Calculated properties

Formula	Space group	Functional	Remark	Result
Zn3S2Te	No. 119	PBEsol	-	Voigt–Reuss–Hill shear modulus 29.16 GPa; Hill-averaged Young's modulus 76.38 GPa; elastic stiffness c11 116.8 GPa; elastic stiffness c12 32.01 GPa; elastic stiffness c13 54.28 GPa
Cu2SiS2Se	No. 44	PBEsol	-	Voigt–Reuss–Hill shear modulus 35.65 GPa; Hill-averaged Young's modulus 94.09 GPa; ν (Hill average) 0.320; aggregate compressional wave velocity V_P 5.436 km/s; transverse acoustic velocity v_T in polycrystalline form 2.798 km/s
Ba2Ag2Bi2SeS5	No. 6	PBEsol	-	Voigt–Reuss–Hill shear modulus 23.08 GPa; Hill-averaged Young's modulus 59.14 GPa; highest Γ-point phonon frequency of the simulation cell 251.0 1/cm; mixing energy relative to BaAgBiSe3 and BaAgBiS3 in the P21/m structure 3.317 meV/atom; ν (Hill average) 0.281; aggregate compressional wave velocity V_P 3.506 km/s
V2MoMn	F-43m	MACE-MPA-0 (machine-learned potential)	-	Voigt–Reuss–Hill shear modulus 69.43 GPa; Hill-averaged Young's modulus 189.0 GPa; elastic stiffness c11 378.5 GPa; elastic stiffness c12 151.7 GPa; elastic stiffness c44 49.44 GPa; ν (Hill average) 0.361
Ba2Sc2Si2O	No. 139	SevenNet-l3i5 (machine-learned potential)	-	Voigt–Reuss–Hill shear modulus 20.59 GPa; Hill-averaged Young's modulus 51.43 GPa; elastic stiffness c11 77.92 GPa; elastic stiffness c12 49.83 GPa; elastic stiffness c13 20.34 GPa; elastic stiffness c33 29.03 GPa
MnPt7	No. 225	MACE-MPA-0 (machine-learned potential)	not the ground state	Voigt–Reuss–Hill shear modulus 68.68 GPa; Hill-averaged Young's modulus 188.4 GPa; elastic stiffness c11 308.8 GPa; elastic stiffness c12 211.9 GPa; elastic stiffness c44 86.76 GPa; ν (Hill average) 0.371
Cd2Zn4SeS5	No. 1	Stillinger-Weber (force field)	-	Voigt–Reuss–Hill shear modulus 32.73 GPa; Hill-averaged Young's modulus 85.35 GPa; highest Γ-point phonon frequency of the simulation cell 454.7 1/cm; mixing energy relative to CdZn2Se3 and CdZn2S3 in the Cc structure 6.629 meV/atom; ν (Hill average) 0.304; aggregate compressional wave velocity V_P 5.043 km/s
Mg8Sr3Er	No. 115	PET-OMat-S (machine-learned potential)	-	Voigt–Reuss–Hill shear modulus 16.92 GPa; Hill-averaged Young's modulus 42.78 GPa; highest Γ-point phonon frequency of the simulation cell 275.0 1/cm; mixing energy relative to Mg2Sr and Mg2Er in the Fd-3m structure 21.06 meV/atom; ν (Hill average) 0.264; aggregate compressional wave velocity V_P 4.253 km/s
antiperovskite Mg3NSb	-	PBEsol	-	Voigt–Reuss–Hill shear modulus 64.50 GPa; Hill-averaged Young's modulus 154.0 GPa; elastic stiffness c11 152.7 GPa; elastic stiffness c12 49.48 GPa; elastic stiffness c44 74.88 GPa; highest Γ-point phonon frequency of the simulation cell 454.6 1/cm
BaSrCu4O6	C2/m	PBEsol	-	Voigt–Reuss–Hill shear modulus 44.95 GPa; Hill-averaged Young's modulus 117.2 GPa; mixing energy relative to SrCu2O3 and BaCu2O3 in the Cmmm structure 9.299 meV/atom; ν (Hill average) 0.304; aggregate compressional wave velocity V_P 5.272 km/s; transverse acoustic velocity v_T in polycrystalline form 2.797 km/s
Zr4NiCu3	No. 123	PET-OMat-S (machine-learned potential)	-	Voigt–Reuss–Hill shear modulus 22.58 GPa; Hill-averaged Young's modulus 63.69 GPa; elastic stiffness c11 135.7 GPa; elastic stiffness c12 110.9 GPa; elastic stiffness c13 111.1 GPa; elastic stiffness c33 131.5 GPa
MnCu2SnTe3Se	Cm	SevenNet-0 (machine-learned potential)	-	Voigt–Reuss–Hill shear modulus 11.29 GPa; Hill-averaged Young's modulus 31.34 GPa; ν (Hill average) 0.388; aggregate compressional wave velocity V_P 3.324 km/s; transverse acoustic velocity v_T in polycrystalline form 1.424 km/s; elastic-constant Debye temperature T_D 157.0 K
YIn2GaN4	No. 111	PET-OMat-S (machine-learned potential)	-	Voigt–Reuss–Hill shear modulus 48.20 GPa; Hill-averaged Young's modulus 127.7 GPa; elastic stiffness c11 168.2 GPa; elastic stiffness c12 102.1 GPa; elastic stiffness c13 99.09 GPa; elastic stiffness c33 158.2 GPa
CaAuO2	No. 12	PET-OMAD-S (machine-learned potential)	-	Voigt–Reuss–Hill shear modulus 36.13 GPa; Hill-averaged Young's modulus 96.89 GPa; ν (Hill average) 0.341; aggregate compressional wave velocity V_P 4.294 km/s; transverse acoustic velocity v_T in polycrystalline form 2.110 km/s; elastic-constant Debye temperature T_D 294.3 K
Ta4Ge3P	No. 5	MACE-MPA-0 (machine-learned potential)	-	Voigt–Reuss–Hill shear modulus 79.08 GPa; Hill-averaged Young's modulus 204.1 GPa; highest Γ-point phonon frequency of the simulation cell 272.9 1/cm; ν (Hill average) 0.291; aggregate compressional wave velocity V_P 4.755 km/s; transverse acoustic velocity v_T in polycrystalline form 2.583 km/s
K2YCoO4	No. 6	PBEsol	-	Voigt–Reuss–Hill shear modulus 24.17 GPa; Hill-averaged Young's modulus 64.72 GPa; highest Γ-point phonon frequency of the simulation cell 626.2 1/cm; largest single-site spin moment (m_max) 1.534 Bohr magnetons; ν (Hill average) 0.339; aggregate compressional wave velocity V_P 4.903 km/s
AgSc2In	No. 123	PET-OMat-S (machine-learned potential)	-	Voigt–Reuss–Hill shear modulus 29.90 GPa; Hill-averaged Young's modulus 78.82 GPa; elastic stiffness c11 129.0 GPa; elastic stiffness c12 20.44 GPa; elastic stiffness c13 66.61 GPa; elastic stiffness c33 84.43 GPa
PdNiIn2	No. 225	MACE-MPA-0 (machine-learned potential)	-	Voigt–Reuss–Hill shear modulus 27.31 GPa; Hill-averaged Young's modulus 75.99 GPa; elastic stiffness c11 132.3 GPa; elastic stiffness c12 108.2 GPa; elastic stiffness c44 46.76 GPa; ν (Hill average) 0.391
WRu4Al3	No. 47	SevenNet-0 (machine-learned potential)	-	Voigt–Reuss–Hill shear modulus 56.64 GPa; Hill-averaged Young's modulus 157.7 GPa; ν (Hill average) 0.392; aggregate compressional wave velocity V_P 5.680 km/s; transverse acoustic velocity v_T in polycrystalline form 2.392 km/s; elastic-constant Debye temperature T_D 333.9 K
CaRhO6I	P312	PBEsol	-	Voigt–Reuss–Hill shear modulus 52.62 GPa; Hill-averaged Young's modulus 135.7 GPa; elastic stiffness c11 242.4 GPa; elastic stiffness c12 116.2 GPa; elastic stiffness c13 60.91 GPa
Sb2Te2Se	P21/m	PBEsol	-	Voigt–Reuss–Hill shear modulus 16.05 GPa; Hill-averaged Young's modulus 41.76 GPa; ν (Hill average) 0.301; aggregate compressional wave velocity V_P 2.963 km/s; transverse acoustic velocity v_T in polycrystalline form 1.582 km/s; elastic-constant Debye temperature T_D 169.5 K
Na2Ga2SeTe3	C2	SevenNet-l3i5 (machine-learned potential)	-	Voigt–Reuss–Hill shear modulus 5.31 GPa; Hill-averaged Young's modulus 14.72 GPa; ν (Hill average) 0.385; aggregate compressional wave velocity V_P 2.647 km/s; transverse acoustic velocity v_T in polycrystalline form 1.143 km/s; elastic-constant Debye temperature T_D 119.8 K
Ca2CuNiGe2	P-4m2	PET-OMat-S (machine-learned potential)	-	Voigt–Reuss–Hill shear modulus 31.04 GPa; Hill-averaged Young's modulus 79.07 GPa; elastic stiffness c11 115.9 GPa; elastic stiffness c12 18.68 GPa; elastic stiffness c13 44.70 GPa; elastic stiffness c33 77.00 GPa
ZrRhPdCu	No. 47	PET-OMat-S (machine-learned potential)	-	Voigt–Reuss–Hill shear modulus 76.43 GPa; Hill-averaged Young's modulus 199.3 GPa; ν (Hill average) 0.304; aggregate compressional wave velocity V_P 5.252 km/s; transverse acoustic velocity v_T in polycrystalline form 2.787 km/s; elastic-constant Debye temperature T_D 373.0 K
Sn2AsTe	No. 166	SevenNet-0 (machine-learned potential)	-	Voigt–Reuss–Hill shear modulus 22.94 GPa; Hill-averaged Young's modulus 57.42 GPa; elastic stiffness c11 67.57 GPa; elastic stiffness c12 15.00 GPa; elastic stiffness c13 30.18 GPa; elastic stiffness c33 62.26 GPa
Sc6SnSi2Te3	C2/m	PET-OMAD-S (machine-learned potential)	-	Voigt–Reuss–Hill shear modulus 40.98 GPa; Hill-averaged Young's modulus 102.2 GPa; highest Γ-point phonon frequency of the simulation cell 321.8 1/cm; mixing energy relative to Sc2SiTe and Sc2SnTe in the R-3m structure 7.019 meV/atom; ν (Hill average) 0.247; aggregate compressional wave velocity V_P 4.953 km/s
LaCu4In	No. 216	WC	-	Voigt–Reuss–Hill shear modulus 40.37 GPa; Hill-averaged Young's modulus 107.4 GPa; elastic stiffness c11 146.1 GPa; elastic stiffness c12 84.62 GPa; elastic stiffness c44 48.46 GPa; ν (Hill average) 0.330
ordered PbSe0.5S0.5	No. 12	PET-OMAD-S (machine-learned potential)	-	Voigt–Reuss–Hill shear modulus 23.61 GPa; Hill-averaged Young's modulus 61.21 GPa; highest Γ-point phonon frequency of the simulation cell 193.8 1/cm; ν (Hill average) 0.296; aggregate compressional wave velocity V_P 3.181 km/s; transverse acoustic velocity v_T in polycrystalline form 1.711 km/s
BaAuSi	No. 51	PBEsol	-	Voigt–Reuss–Hill shear modulus 25.71 GPa; Hill-averaged Young's modulus 67.29 GPa; Drude plasma energy ħω_p averaged over directions 3.812 eV; product of resistivity and electron mean free path, averaged over directions 22.19 10⁻¹⁶ Ω m²; ν (Hill average) 0.309; aggregate compressional wave velocity V_P 3.480 km/s
GeSn2S5Se	No. 156	rVV10	-	Voigt–Reuss–Hill shear modulus 19.44 GPa; Hill-averaged Young's modulus 49.66 GPa; elastic stiffness c11 112.9 GPa; elastic stiffness c12 36.50 GPa; elastic stiffness c13 17.20 GPa
NaLi3Cl3Br	No. 221	BEEF-vdW	-	Voigt–Reuss–Hill shear modulus 19.18 GPa; Hill-averaged Young's modulus 47.10 GPa; elastic stiffness c11 52.18 GPa; elastic stiffness c12 17.19 GPa; elastic stiffness c44 20.39 GPa; highest Γ-point phonon frequency of the simulation cell 396.2 1/cm
GaAl3As3Sb	No. 160	PET-OMat-S (machine-learned potential)	-	Voigt–Reuss–Hill shear modulus 36.08 GPa; Hill-averaged Young's modulus 90.00 GPa; elastic stiffness c11 113.5 GPa; elastic stiffness c12 35.41 GPa; elastic stiffness c13 28.97 GPa; elastic stiffness c33 120.5 GPa